Task: estimate the r²SCAN+rVV10 result for AuBeF$_4$ (space group No. 140).
Answer: volume 13.8 Å³ per atom

Q: What does PBE give for ZnNiSm (space group No. 189) (remark: 4f levels left out)?
A: The calculated energy band gap is 0.00 eV.

Q: What does r²SCAN give for CoMn$_2$Li$_5$P$_2$H$_4$ (space group No. 69)?
A: The mass per unit volume is 2.70 g cm⁻³, the energy relative to competing phases is 129 meV atom⁻¹, the cohesive energy of the solid is 2.95 eV per atom and the N(E$_F$) is 0.06 per eV per atom.

Task: estimate the r²SCAN result for GdOsSi (space group P4/nmm).
Answer: total magnetic moment per atom 2.55 μB/atom